Computed values

HSE06 gives Mo3 W5 (I4̄m2) a calculated band gap of 0.0 eV. HSE06 gives Pd1 Ru1 Si2 (Fm3̄m) a calculated band gap of 0.0 eV.